Simulation summary

compound, space group, case, functional, result
Ca2Mg3Ga, "R-3m, #166", "Zn atom occupying a Ga lattice site, 1/4 substitution", r2SCAN meta-GGA, cell length a 6.017 Å; unit-cell edge length c 14.78 Å; average of the 6 shortest interatomic distances from the doping site 3.006 Å; relative change in volume per atom 0.144 %
Hf3Cu2Al7, "R-3m, #166", -, DFT (PBEsol), elastic constant C33 245.1 GPa; elastic constant C44 88.99 GPa; ν_VRH 0.221; longitudinal acoustic velocity (polycrystalline average) 5.721 km/s; shear sound speed (polycrystalline) 3.426 km/s; Debye temperature from elastic constants 448.6 K